Ga$_{3}$AlSbP$_{2}$N (space group #25)
functional: DFT-PBEsol
formation energy: -0.31 eV per atom

CaAl$_{2}$P$_{2}$ (space group #166)
functional: PET-OMAD-S (machine-learned potential)
formation energy: -0.75 eV per atom

La$_{2}$BiAs (space group #166)
functional: PET-OMAD-S (machine-learned potential)
formation energy: -1.13 eV per atom

V6CoSe2 (space group P-62m)
functional: DFT-HSE06
remark: doubtful: it includes the strain energy of another functional's geometry
formation energy: -0.19 eV per atom

AuGeAs (space group #156)
functional: RPA@r2SCAN
formation energy: 0.19 eV per atom

Al$_{2}$SnO$_{5}$ (space group #63)
functional: rev-vdW-DF2
remark: doubtful: it includes the strain energy of another functional's geometry
formation energy: -2.66 eV per atom

ScIr$_{2}$Ga$_{2}$ (space group #139)
functional: OFR2
formation energy: -0.58 eV per atom

CoNi4 (space group Immm)
functional: DFT-PBEsol
formation energy: 0.00 eV per atom

NaRhO$_{2}$ (space group #160)
functional: DFT-HSE06
formation energy: -1.30 eV per atom

YScGaN$_{3}$ (space group #156)
functional: DFT (LDA)
remark: doubtful: it includes the strain energy of another functional's geometry
formation energy: -1.72 eV per atom

CaPdAl6 (space group P4/mmm)
functional: LAK
formation energy: -0.36 eV per atom

Ti$_{3}$Ir$_{2}$NiZnAl$_{2}$ (space group #38)
functional: MACE-MPA-0 (machine-learned potential)
formation energy: -0.72 eV per atom

Pt3Ni2 (space group C2/m)
functional: DFT-HSE06
formation energy: -0.28 eV per atom

In$_{2}$GaSe$_{3}$ (space group #12)
functional: r2SCAN+rVV10
formation energy: -0.63 eV per atom

Hf$_{2}$WGa$_{3}$ (space group #166)
functional: DFT (LDA)
formation energy: -0.38 eV per atom

Ru$_{3}$Ga (space group #139)
functional: RPA@PBEsol
remark: doubtful: it includes the strain energy of another functional's geometry
formation energy: 0.00 eV per atom

NiAg$_{7}$ (space group #225)
functional: LAK
formation energy: 0.13 eV per atom

SrPtO$_{3}$ (space group #63)
functional: DFT-PBEsol
formation energy: -1.61 eV per atom

Na$_{3}$TaS$_{4}$ (space group #121)
functional: DFT-HSE06
formation energy: -1.24 eV per atom

AgScMnCl6 (space group P312)
functional: DFT-r2SCAN
formation energy: -1.78 eV per atom

La$_{2}$Fe$_{2}$O$_{3}$S$_{2}$ (space group #139)
functional: DFT-HSE06
formation energy: -2.39 eV per atom

Sc$_{4}$PAsSb$_{2}$ (space group #10)
functional: DFT-r2SCAN
formation energy: -1.37 eV per atom

MgPtIn (space group F-43m)
functional: optPBE-vdW
formation energy: -0.61 eV per atom

A15 Nb$_{3}$Pt
functional: DFT-HSE06
formation energy: -0.51 eV per atom